DFT results

Formula & Case & Theory & Remark & Result \\
\hline
the reaction MoHCp(CO)3* → MoH(cyclo[CCHCHCHCH])(CO)3* + H* on Mo(110) precovered with 9.1 CO per nm² & 1.75 nm² cell & harmonic transition-state theory on rev-vdW-DF2 & this method missed its lab check on clean surfaces' barriers; the barrier may be too high, as the path starts above the reactants' lowest state; a lower path, on which other bonds change too, may exist; any barrier to entering the layer is left out; may be too fast, as any rise to the separated fragments isn't counted & log10 of the reaction probability per collision from the gas (300 °C, if the layer doesn't block it) 0.0 \\
the reaction RuOF4* → RuF4* + O* on Ru(0001) precovered with 15.7 Zn per nm² & 1.02 nm² cell & harmonic transition-state theory on optB88-vdW//rev-vdW-DF2 & the same calculation in rev-vdW-DF2 missed its lab check on clean surfaces' barriers; the barrier may be far too high, as the path may not begin at the reactant's lowest pose; may be too fast, as any rise to the separated fragments isn't counted & log10 of the reaction probability per collision from the gas (300 °C) 0.0 \\